With ωB97X-D3(BJ), we obtain for the prereaction complex for the ligand exchange WBr5(g) + SiH2I2(g) → WBr4I(g) + SiH2BrI(g) (total electron spin 1/2) a tungsten–bromine distance for the bond that the reaction cleaves of 2.46 Å, a Mayer bond order of the W–Br bond broken in the reaction of 1.02, a silicon–iodine distance for the bond that the reaction cleaves of 2.45 Å, a Mayer bond order of the Si–I bond broken in the reaction of 1.01, a r(W–I) for the bond made in the reaction of 2.95 Å and a Mayer bond order (MBO) of the W–I bond created during the reaction of 0.50.